First-principles data

| Formula | Symmetry | Case | measured | Method | Remark | Result |
|---|---|---|---|---|---|---|
| ordered MgTa₂Se₁.₅S₂.₅ | Pm, monoclinic | - | - | PBEsol | - | heat of formation -1.15 eV/atom |
| RbVBr₃ | - | (10-10)-oriented film, ~13 Å thick | - | PBEsol | - | total magnetic moment per atom 0.60 μ_B/atom |
| Cs₂Sb | Pnma, orthorhombic | neutral vacancy on the Sb sublattice (V_{Sb}) (11-fold site), 48 atoms per supercell | - | r2SCAN | doubtful: the result may have an error that comes from the set-up or the analysis | largest local spin magnetic moment μ_spin 0.062 μB |
| zinc telluride (ZnTe) | F-43m, cubic | Pd atom occupying a Zn lattice site (Pd_{Zn}), 1 of 16 replaced | - | r2SCAN | - | lattice parameter a 6.108 angstrom; average distance from the dopant site to its 4 nearest neighbors 2.639 angstrom; ΔV/V (per-atom volumes) -0.299 % |
| KCaClBr2 | Cmcm | (100) surface, 8.4 Å film | - | HSE06 | - | VBM depth below vacuum 6.78 eV |
| HfCu₈In₃ | Cm, monoclinic | Zn atom occupying an In lattice site (Zn_{In}) (next to 12 Cu, 3 Hf and 1 In), 1 of 9 replaced | - | r2SCAN | - | substitution energy E_sub -0.04 eV |
| lead zirconate (PbZrO₃) | P2₁/c, monoclinic | - | - | HSE06 | - | calculated band gap 3.97 eV |
| Ba3Sc2WO9 | P-3m1 | neutral Sc interstitial, 30-atom cell, from the pure elements | - | r2SCAN | - | formation energy 3.48 eV |
| TaRuCoGa | F-43m, cubic | - | - | r2SCAN | - | total magnetic moment per atom 0.25 μ_B/atom |
| CoTeO3 | Pnma | (001) surface, 10.5 Å film | - | r²SCAN+rVV10 | not the ground state; doubtful: the result may have an error that comes from the set-up or the analysis | largest local spin magnetic moment μ_spin 2.582 μB |
| Sc10As3Se3 | P31m | neutral Sc vacancy (5-fold site), 48-atom cell | - | r2SCAN | - | mean density of states in a window of roughly ±0.4 eV centred on E_F 0.698 states/eV per atom |
| monoclinic GaTe | C2/m | sheet, 2 layers | GaTe (C2/m): ionisation energy 4.95 eV | PBEsol+D3 | - | VBM depth below vacuum 4.99 eV |